Formula; System; Method; Remark; 10 eV total electron ionisation (EI) cross-section [Å²]; 12 eV total electron ionisation (EI) cross-section [Å²]; 15 eV total electron ionisation (EI) cross-section [Å²]; 20 eV total electron ionisation (EI) cross-section [Å²]; 30 eV total electron ionisation (EI) cross-section [Å²]; 50 eV total electron ionisation (EI) cross-section [Å²]
gaseous SiCl(OH)2; name: chlorodihydroxosilicon; binary-encounter-Bethe (BEB) theory on Hartree-Fock orbitals with an ωB97M-V threshold; not checked against measurements; 0.168; 0.382; 1.03; 2.84; 5.72; 8.28
gaseous SiCl2I; name: dichloroiodosilyl radical; binary-encounter-Bethe (BEB) theory on Hartree-Fock orbitals with an ωB97M-V threshold; not checked against measurements; 0.192; 0.836; 2.65; 6.22; 10.6; 13.6
gaseous SO(OH); name: hydroxooxosulfur; binary-encounter-Bethe (BEB) theory on Hartree-Fock orbitals with an ωB97M-V threshold; not checked against measurements; 0.0581; 0.197; 0.520; 1.44; 3.26; 5.05
gaseous Fe(OAc)2; name: bis(acetato)iron; binary-encounter-Bethe (BEB) theory on Hartree-Fock orbitals with an ωB97M-V threshold; "not checked against measurements; Hartree-Fock's electronic state may differ from DFT's"; 0.0328; 0.0908; 0.770; 3.39; 8.45; 13.6
gaseous In(OMe)2; name: dimethoxoindium; binary-encounter-Bethe (BEB) theory on Hartree-Fock orbitals with an ωB97M-V threshold; not checked against measurements; 0.178; 0.530; 1.62; 3.99; 7.70; 11.3
gaseous RhBr2; name: rhodium dibromide; binary-encounter-Bethe (BEB) theory on Hartree-Fock orbitals with an ωB97M-V threshold; "not checked against measurements; Hartree-Fock's electronic state may differ from DFT's"; 0.0121; 0.576; 2.62; 5.64; 9.34; 12.0
gaseous SnMe3(tBu); name: (tert-butyl)trimethyltin; binary-encounter-Bethe (BEB) theory on Hartree-Fock orbitals with an ωB97M-V threshold; not checked against measurements; 0.314; 1.10; 2.96; 8.49; 16.3; 22.5
gaseous GeH2(CO); name: carbonyldihydridogermanium; binary-encounter-Bethe (BEB) theory on Hartree-Fock orbitals with an ωB97M-V threshold; not checked against measurements; 0.256; 0.794; 1.81; 3.33; 5.45; 6.90
gaseous Pt(OH); name: hydroxoplatinum; binary-encounter-Bethe (BEB) theory on Hartree-Fock orbitals with an ωB97M-V threshold; "not checked against measurements; Hartree-Fock's electronic state may differ from DFT's"; 0.0646; 0.405; 1.46; 3.23; 5.60; 7.53
gaseous SnCl3(NEt2); name: trichloro(diethylamido)tin; binary-encounter-Bethe (BEB) theory on Hartree-Fock orbitals with an ωB97M-V threshold; not checked against measurements; 0.184; 0.492; 2.37; 7.93; 16.0; 22.8
gaseous C2HCl3; name: trichloroethylene; binary-encounter-Bethe (BEB) theory on Hartree-Fock orbitals with an ωB97M-V threshold; not checked against measurements; 0.0771; 0.392; 1.50; 4.29; 8.42; 11.9
gaseous NiH2; name: nickel dihydride; binary-encounter-Bethe (BEB) theory on Hartree-Fock orbitals with an ωB97M-V threshold; "not checked against measurements; its ionization threshold is unsure; Hartree-Fock's electronic state may differ from DFT's; a ground state's spin is unsure"; 0.00517; 0.250; 0.919; 1.86; 3.10; 3.98